Calculated properties

KGa3Ge (space group I4mm)
functional: DFT (r2SCAN)
electrical resistivity due to phonon scattering at 300 K in the direction of highest conductivity, calculated with r²SCAN: 35.55 μΩ-cm
ρ_max/ρ_min over crystal directions in r2SCAN: 1.73
electrical resistivity due to phonon scattering at 77 K, calculated with Ziman's formula and the r2SCAN functional: 7.85 μΩ-cm
r2SCAN relative temperature coefficient of the electron-phonon resistivity, d(ln ρ)/dT, at 300 K: 0.35 % per K
electron transport lifetime τtr at 300 K (Drude model, r2SCAN): 9.4 fs
intraband plasma energy at the r2SCAN level: 3.54 eV

V4TiB4P3 (space group P-6m2)
functional: DFT (r2SCAN)
electrical resistivity due to phonon scattering at 300 K in the direction of highest conductivity, calculated with r²SCAN: 16.78 μΩ-cm
ρ_max/ρ_min over crystal directions in r2SCAN: 1.67
electrical resistivity due to phonon scattering at 77 K, calculated with Ziman's formula and the r2SCAN functional: 0.86 μΩ-cm
phonon-limited TCR at 300 K: 0.472 % per K
electron transport lifetime τtr at 300 K (Drude model, r2SCAN): 27.8 fs
intraband plasma energy at the r2SCAN level: 3.01 eV